Computed values

Within HISS, an N dangling bond (backed by two Si) with Se in place of the N near the interface of SiO2 on Si3N4 (6.0 Å into the amorphous Si3N4 from interface 2) (remark: one site in one model; the glass itself may hold the carrier; the same calculation in HSE06 missed its lab check) is found to have an E(+2/+1) − E_V, with E_V of amorphous Si3N4 of 0.72 eV and an E(+1/0) − E_V, with E_V of amorphous Si3N4 of 0.94 eV.